DFT results

| Compound | Symmetry | System | Theory | Remark | Result |
|---|---|---|---|---|---|
| hydroxylated α-cristobalite SiO$_{2}$(101) (single silanols, 4.9 OH/nm²) | - | band of the O-H stretch of weakly hydrogen-bonded OH bonded to Si (the higher in wavenumber of 2 such; 2 modes per cell) at the reacting site after the step Sn-O-H* + HfCl4 → Sn-O-HfCl3* + HCl (earlier: SnCl4 binds at O-H and loses Cl as HCl, then H2O replaces the grafted group's Cl with OH, releasing HCl (three times)), simulation cell of 1.6 nm² | r2SCAN+rVV10 | such values missed their lab check in r2SCAN+rVV10; the product may have lower forms | harmonic wavenumber (intensity-weighted mean) 3762 cm-1; harmonic wavenumber with D in place of H 2740 cm-1 |
| (0001)-oriented β-Si$_{3}$N$_{4}$ with 6.0 OH and 6.0 NH surface species per nm² | - | band of the O-H stretch of hydrogen-bonded OH bonded to Si (2 modes per cell) at the reacting site before the step O-H* + SiMe3(NMe2) → O-SiMe3* + HNMe2, simulation cell of 1.5 nm² | r2SCAN+rVV10 | such values missed their lab check in r2SCAN+rVV10 | harmonic wavenumber (intensity-weighted mean) 3613 cm-1; harmonic wavenumber with D in place of H 2629 cm-1 |
| Ru(0001) covered by a quarter monolayer of hcp-hollow O in a (2×2) structure | - | band of the symmetric Ru-C stretch of CH bonded to two C and Ru (one mode per cell) at the reacting site after the step RuCp2 → C10H9Ru* + H* (RuCp2 dissociates at a C-H bond of a ring), simulation cell of 1.0 nm² | r2SCAN+rVV10 | such values missed their lab check in r2SCAN+rVV10; the product may have lower forms | harmonic wavenumber 342 cm-1; harmonic wavenumber with D in place of H 322 cm-1 |
| cubic zinc telluride | - | phosphorus-for-tellurium substitution adjacent to the tellurium vacancy, charge +1, Cs symmetry, local vibrational mode: the highest of 4, mainly a stretch of Zn-P | HSE06 at r2SCAN's lattice | - | harmonic wavenumber (64-site cell, one k-point) 382 cm-1 |
| wurtzite GaN | P63mc | Be on Ga's site next to P on N's site, charge 0, Cs symmetry, local vibrational mode: the 2nd highest of 6, mostly of atoms other than the defect's Be, in a phonon gap | DFT (r2SCAN) | its lab check passed, but had no case like this | harmonic wavenumber 451 cm-1 |
| OH-covered monoclinic HfO$_{2}$($\bar{1}$11) (2.3 terminal OH nm⁻², 2.3 bridging OH nm⁻²) | - | band of the bend of OH bonded to two Hf (mixed with the Hf-O stretch of OH bonded to two Hf; the 4th highest in wavenumber of 4 such; one mode per cell) at the reacting site after the step O-HfCl3* + H2O → O-HfCl2(OH)* + HCl (earlier: HfCl4 binds at O-H and loses Cl as HCl), simulation cell of 1.3 nm² | r2SCAN+rVV10 | such values missed their lab check in r2SCAN+rVV10; the product may have lower forms | harmonic wavenumber 487 cm-1; harmonic wavenumber with D in place of H 385 cm-1 |
| 4H-silicon carbide | - | magnesium-for-silicon substitution adjacent to an interstitial fluorine atom, 4H polytype, charge +1, C1 but nearly Cs symmetry, local vibrational mode: the 3rd highest of 5, mostly of atoms other than the defect's F and Mg, in a phonon gap | DFT (r2SCAN) | its lab check passed, but had no case like this; the ground state's spin is unsure | harmonic wavenumber 679 cm-1; harmonic wavenumber (²⁶Mg in place of ²⁴Mg at the defect's Mg) 678 cm-1 |
| Si(100)-(2×1), with one H on each dimer atom | - | band of the Mo-O stretch of O bonded to Mo (one mode per cell) at the reacting site after the step Si-H* + MoOCl4 → Si-MoOCl3* + HCl, 1.2 nm² cell | DFT-PBEsol | the product may have lower forms | harmonic wavenumber 1001 cm-1 |
| HfZrO4 | Pc | N on O's site next to N on O's site, polar orthorhombic phase, Hf and Zr in alternate (001) planes, charge +3, at a 3-fold site of O and a 4-fold site of O, C1 symmetry, local vibrational mode: the only one, mainly a stretch of N-N | DFT (r2SCAN) | its lab check passed, but had no case like this | harmonic wavenumber 1924 cm-1; harmonic wavenumber (¹⁵N in place of ¹⁴N at both of the defect's N) 1859 cm-1 |
| 2H-tungsten diselenide | - | oxygen-for-selenium substitution adjacent to the selenium vacancy, 2H polytype, at the measured lattice, charge 0, C3v symmetry, local vibrational mode: the 2nd highest of 2, 2-fold degenerate | RPBE | - | harmonic wavenumber 476 cm-1 |
| hydroxylated α-Al2O3(0001), with 15.3 bridging OH per nm² | - | band of the bend of OH bonded to two Al and Ru (mixed with the bend of OH bonded to two Al; the highest in wavenumber of 3 such; one mode per cell) at the reacting site after the step O-H* + RuCp2 → O-Ru(C5H5)* + CpH, 1.4 nm² cell | r2SCAN+rVV10 | such values missed their lab check in r2SCAN+rVV10; the product may have lower forms | harmonic wavenumber 1100 cm-1; harmonic wavenumber with D in place of H 812 cm-1 |